Mg5ZnIn2 [P6_3/mmc, hexagonal] was studied in r2SCAN, where its ε2^inter(0.5 eV) equals 35, its ε2^inter(0.75 eV) equals 37, its ε2^inter(1 eV) equals 50, its ε2^inter(1.25 eV) equals 36, its ε2^inter(1.5 eV) equals 38 and its ε2^inter(2 eV) equals 50.
Within r2SCAN, Ca2RhAgC [P4/mmm] is found to have an ε2^inter(0.5 eV) of 13, an ε2^inter(0.75 eV) of 19, an ε2^inter(1 eV) of 23, an ε2^inter(1.25 eV) of 19, an ε2^inter(1.5 eV) of 12 and an ε2^inter(2 eV) of 11.